Simulation summary

Within HSE06+D3(BJ)//r2SCAN+rVV10, Ru2 supported on H-capped Si(111), with a single H atom per top-layer Si atom (energetically lowest form found, including reactive binding to the surface) (remark: the same calculation in r2SCAN+rVV10 missed its lab check; it reacts with the surface, and a lower structure may well be missing) is found to have an energy gain per atom on clustering of isolated adatoms (positive if clustering is favourable) of 0.52 eV and a binding energy per atom relative to free atoms (positive = bound) of 4.07 eV. The cell's unreacted O-H bonds (2, held in place) around the step O-H* + Hf(NMe2)4 → O-Hf(NMe2)3* + HNMe2 on Ge(100)-(2×1) with coadsorbed OH and H (one pair per dimer, all OH along one edge of the dimer row) (1.3 nm² supercell) was studied in PBEsol Born charges (remark: not checked against measurements; the product may have lower forms; rough, from few k-points), where its total infrared stretching intensity after the reaction step, polarised perpendicular to the surface equals 14 km/mol. Within r2SCAN on PBEsol geometries, NiSi as a non-crystalline solid (generated by melt quenching) (remark: a learned potential made the glass) is found to have a density of states at the Fermi energy N(EF) of 0.32 states/(eV atom) and an energy above the Pnma crystal of 0.177 eV/atom. The reaction O-H* + Hf(OiPr)4 → O-Hf(OiPr)3* + iPrOH (Hf(OiPr)4 = tetraisopropoxohafnium) on amorphous TiO₂ with 4.1 OH/nm² (1.46 nm² surface unit cell, gas-phase pressure of 10 Pa) was studied in transition-state theory on ωB97M-V//r2SCAN+rVV10 (remark: r2SCAN+rVV10 missed its lab check on sticking probabilities; includes a surface proton's move; no saddle was found; one patch of a glass that a learned potential made; the path is probably at a poor site), where its common logarithm of the net per-site reaction rate in s⁻¹ at 150 °C, competition from other reactions ignored equals 1.2, its common logarithm of the net per-site reaction rate in s⁻¹ at 250 °C, competition from other reactions ignored equals 4.0, its common logarithm of the net per-site reaction rate in s⁻¹ at 350 °C, competition from other reactions ignored equals 4.0 and its common logarithm of the net per-site reaction rate in s⁻¹ at 450 °C, competition from other reactions ignored equals 4.0. Within PBEsol, Pd on the Al site (Pd_Al) in α-Al₂O₃ (q = +1) is found to have a shortest Pd–O distance around Pd (×3) of 1.97 Å, a harmonic palladium–oxygen stretch constant for the 3 closest oxygen atoms of 13.6 eV/Å², a 4th to 6th shortest Pd–O interatomic distance of 1.98 Å and a k_stretch(Pd–O) for the 4th–6th nearest O of 12.2 eV/Å². Within HSE06, the C_S + V_S pair on opposite faces of a free-standing 2H-MoS₂ monolayer (remark: a lower bound, as the guest's own compounds aren't counted; not checked against measurements) is found to have a zero-charge formation energy under molybdenum-rich conditions, with carbon from graphite of 2.65 eV and a zero-charge formation energy under sulfur-rich conditions, with carbon from graphite of 5.57 eV. Within HSE06 on r2SCAN geometries, an O atom (bonded to 4 In; 3.84 Å from the defect) at an O vacancy (charge +2; the missing O was bonded to 3 In; nearest metals In at 2.1 Å, In at 2.5 Å, In at 3.3 Å, In at 3.4 Å and In at 3.5 Å) in amorphous In2O3 (remark: such values missed their lab check; a learned potential made the glass; includes a lasting rearrangement of the glass) is found to have a nuclear quadrupole coupling constant C_Q of ¹⁷O of -3.58 MHz. Within rev-vdW-DF2, CH₃Cl* decomposition to CH₃* + Cl* over Mo/N-terminated β-Mo₂N(001) is found to have a C-Cl separation at the saddle point for the dissociating bond of 2.44 Å, an imaginary frequency of the transition state (magnitude, rigid slab) of 252 1/cm, a total net Bader charge of the adsorbed species in the TS geometry of -0.46 e and a ZPE correction to the forward barrier of -0.12 eV. An O atom (neighbours Ga at 1.82 Å (which has 4 O), In at 2.09 Å (5 O), In at 2.13 Å (5 O); 2.74 Å from the defect) at an O vacancy (charge +2; the missing O was bonded to 1 In and 2 Ga; nearest metals In at 2.2 Å, Ga at 3.0 Å, Ga at 3.0 Å, Zn at 3.1 Å and Ga at 3.4 Å) in amorphous multicomponent oxide with In, Ga and Zn cations in a mole ratio of 1:1:2 was studied in r2SCAN ΔSCF (remark: not checked against measurements; a learned potential made the glass; without the cell's charged background, about 0.2 eV higher per unit of positive charge), where its O 1s core-level binding energy shift relative to the O average in the defect-free film equals 0.03 eV. octafluorocyclobutane adsorbed on bare monoclinic ZrO2(-111) (molecularly adsorbed at 0.75 per nm²) was studied in rev-vdW-DF2//r2SCAN+rVV10 (remark: not checked against measurements), where its energy of adsorption, negative when adsorption is favorable equals -0.42 eV. Hf(NH₂)I₂* dissociation to Hf(NH)I₂* + H* on the HfN(100) surface exposing both Hf and N was studied in rev-vdW-DF2 (remark: this method missed its lab check; the program warned about an electronic state; the barrier may be too low, as DFT didn't follow the whole path), where its forward barrier Ea,fwd, referenced to the adsorbed reactant equals 0.63 eV. The P–C complex (P_C–Cᵢ) in 4H-SiC (4H polytype, charge +1, on the C site with 4 Si at 1.89 Å, atom: P with 1 C at 1.87 Å and 4 Si at 2.14 to 2.28 Å, part of the defect) was studied in PBEsol ΔSCF on r2SCAN geometries (remark: such values missed their lab check, which had only other elements), where its P 2p XPS chemical shift vs. P on the Si site (q = +1) equals -2.14 eV. Within HSE06 ΔSCF on r2SCAN+rVV10 geometries, a Si atom (in C3H10NOSi; bonded to O, N and C, and to O of the surface) of the adsorbed product of the step O-SiMe2(NMe2)* + H2O → O-SiMe(NMe2)(OH)* + CH4 (earlier: SiMe2(NMe2)2 binds at O-H and loses NMe2 as HNMe2) on silanol-terminated SiO₂ (α-cristobalite, (101) face) with 4.9 single ≡Si–OH sites per nm² (θ = 0.61 nm⁻²) (remark: not checked against measurements; the product may have lower forms) is found to have a Si 2p3/2 BE shift vs. Si bonded to 2 N and 2 C in Me2Si(NMe2)2(g) of 1.55 eV. Within r2SCAN, the self-trapped-hole peroxide state (q = +2) in a-In-Ga-Zn-O with In:Ga:Zn = 1:4:1 (Fermi level at the conduction band minimum, against the perfect film) (remark: a learned potential made the glass; not checked against measurements, and a related check on crystals missed) is found to have a standard deviation over sites at the top of the valence band of the formation energy (charge +2) of 0.39 eV. the reaction Mo(CO)5* → Mo(CO)4* + CO* on Si-terminated Mo3Si(110) was studied in rev-vdW-DF2 (remark: this method puts whole depositions too far uphill; a bond is so stretched that an adsorbate may be little more than its pieces), where its energy of reaction with all species adsorbed separately equals -0.89 eV. Within PBEsol, SrTiO₃ (perovskite, 4 f.u. cell, 1 La in place of Sr, 1 Al in place of Ti) (lowest arrangement found, (001) film clamped to the lattice of SrVO3, space group P2, pseudocubic axes a ≤ b) (remark: the same calculation in r2SCAN+rVV10 missed its lab check; for one orientation of the dopants; r2SCAN+rVV10 missed a lab check of how strain shifts anatase's soft mode; omits the quantum motion that keeps real SrTiO3 non-polar) is found to have a frequency of the soft mode polarized along a of 95 1/cm, a soft TO mode frequency for E ∥ b of 51 1/cm, a soft-mode wavenumber along c of 142 1/cm, a fractional soft-mode contribution to ε_ion along a of 0.13, a relative contribution of the soft mode to the lattice dielectric constant along b of 0.22 and a soft-mode fraction of the ionic dielectric constant along c of 0.58.